We ran optB88-vdW on HfZrGe2 [R-3m] and found that its density of states within about 0.4 eV of the Fermi energy is 0.274 states/eV per atom.

When a neutral phosphorus-site vacancy (VP) (site 6 of 6) in In8P6AsSb [Pm] (32-atom cell) is calculated with hybrid DFT (HSE06), the theoretical energy separation between the highest filled and lowest empty states is 0.000 eV.

We ran DFT (r2SCAN) on Sc4SbP2S [Cmmm] and found that its ΔH_f is -1.64 eV per atom.

We ran MS-B86bl on the (10-10) surface of WNi3 [P63/mmc] (8.7 Å film) and found that its electron work function is 4.74 eV.

When a (110) slab of Fe5Ir4 [I4/mmm] (11.0 Å film) is calculated with optPBE-vdW, the density of states within about 0.2 eV of the Fermi energy is 1.346 states/eV per atom, the DOS spin polarization near E_F is -18.60 % and the max. atomic spin moment m_s is 2.762 μ_B.

We ran TM on a neutral germanium-site vacancy (VGe) (site 2 of 2) in Zn3Ga2Ge3N8 [P-4] (32-atom cell) (remark: doubtful: the moment doesn't fit the electron count, so bands are partly filled on this k-mesh) and found that its net spin magnetisation per cell is 3.889 μ_B and its max. atomic spin moment m_s is 0.487 μ_B.

When neutral aluminum on the palladium site (AlPd) in BaSrPdAl [R3m] (28-atom cell) is calculated with optB88-vdW, the density of states within about 0.4 eV of the Fermi energy is 0.902 states/eV per atom.

When a neutral sulfur-site vacancy (VS) (site 4 of 5) in a sheet of NbW2S5Te (27-atom cell) is calculated with hybrid DFT (HSE06) (remark: doubtful), the electron work function is 5.05 eV.

When a neutral platinum-site vacancy (VPt) (site 1 of 3) in La4Pt3Cu [Pmm2] (32-atom cell, from the pure elements) is calculated with DFT (r2SCAN), the formation energy is 2.44 eV.

We ran vdW-DF-cx on a (11-20) slab of W6Ag [R-3] (11.9 Å film) and found that its density of states within about 0.2 eV of the Fermi energy is 0.853 states/eV per atom.

We ran DFT (PBEsol) on H substituting for O (site 2 of 3) in CaSeO3 [P21/c] (1 in 24) and found that its theoretical largest eigenvalue gap in the neighborhood of the Fermi level is 2.208 eV and its theoretical energy separation between the highest filled and lowest empty states is 0.585 eV.

We ran DFT (r2SCAN) on a (101) slab of Ir3Si [I4/mcm] (10.9 Å film) and found that its density of states within about 0.2 eV of the Fermi energy is 0.707 states/eV per atom.

We ran DFT (PBEsol) on BaMg2AgGa [I4mm] and found that its density of states within about 0.4 eV of the Fermi energy is 0.679 states/eV per atom.

We ran DFT (r2SCAN) on MgCdHg3O5 [Cm] (remark: doubtful: the cell and its end members may not have kept one structure) and found that its enthalpy of mixing ΔH_mix from the I4/m end members MgCd4O5 and MgHg4O5 is 5.991 meV atom⁻¹.

We ran r2SCAN+rVV10 on Sn2Ge3Te5 [R3m] and found that its unit-cell edge length a is 4.283 Å and its unit-cell edge length c is 54.89 Å.

We ran DFT (PBEsol) on Sc2CoIn [P4/mmm] and found that its density of states within about 0.2 eV of the Fermi energy is 0.535 states/eV per atom, its average v_F is 3.579 10⁵ m/s, its DOS spin polarization near E_F is 1.60 % and its max. atomic spin moment m_s is 0.699 μ_B.

When a freestanding sheet of YPSe4 [P-1] (1 layer) is calculated with HLE17, the theoretical band gap E_g is 1.82 eV.

When a (100) slab of In5P2As3 [C2] (14.2 Å film) is calculated with hybrid DFT (HSE06), the mean nearest-neighbor separation is 2.577 Å, the slab thickness d between the centres of the outermost atoms is 13.16 Å and the minimum interatomic distance is 2.388 Å.

When a (100) slab of YMn2GeSi [I4mm] (3.9 Å film) is calculated with DFT (PBEsol), the surface energy per unit area is 2.08 J/m².

We ran hybrid DFT (HSE06) on the (010) surface of Sc4FeTe [C2/c] (12.1 Å film) and found that its theoretical band gap E_g is 0.00 eV.

When CaYSc2Se4 [P2/m] is calculated with MS1, the density of states within about 0.4 eV of the Fermi energy is 0.491 states/eV per atom.

When a neutral Cl vacancy in CsCdCl2Br [P4/mmm] (40-atom cell, from the pure elements) is calculated with SevenNet-l3i5+D3(BJ) (machine-learned potential), the formation energy is 2.04 eV.

We ran PET-OMat-S (machine-learned potential) on a (11-20) slab of LuSF [R-3m] (3.9 Å film) and found that its surface energy per unit area is 0.43 J/m².

We ran r2SCAN+SOC on neutral interstitial hydrogen (H_i) in BaCa4Zn [P4/mmm] (24-atom cell, from the pure elements) (remark: doubtful: it includes the strain energy of another functional's geometry) and found that its formation energy is -0.84 eV.

We ran mBEEF on GaAlNAs [Pmn21] and found that its density of states within about 0.4 eV of the Fermi energy is 0.035 states/eV per atom.

When a neutral Ag-on-Zn antisite (site 1 of 2) in AgCuZn2 [I-4m2] (36-atom cell) is calculated with r2SCAN+SOC, the density of states within about 0.4 eV of the Fermi energy is 0.232 states/eV per atom.

When Ta3V2C5 [I4/mmm] is calculated with optPBE-vdW, the density of states within about 0.2 eV of the Fermi energy is 0.512 states/eV per atom.

We ran DFT (r2SCAN) on a (010) slab of Zr2TiN [Immm] (6.1 Å film) and found that its surface energy per unit area is 1.91 J/m².

We ran SevenNet-0 (machine-learned potential) on strontium monofluorophosphate [P21/c] and found that its ΔH_f is -2.90 eV per atom.

When VHf2TaC4 [R-3m] is calculated with DFT (r2SCAN), the density of states within about 0.2 eV of the Fermi energy is 0.309 states/eV per atom.

When KLiMgO2 [C2/m] is calculated with r2SCAN+D4 (remark: doubtful), the orientationally averaged effective hole mass (harmonic average) is 2.849 m₀.

When a (100) slab of titanium orthosilicate [P-421m] (8.7 Å film) is calculated with DFT (PBEsol), the surface energy per unit area is 0.83 J/m².